Q: What does r2SCAN give for ordered K0.5Na0.5CuBr2 (space group I222)?
A: The V/N is 29.4 Å3/atom.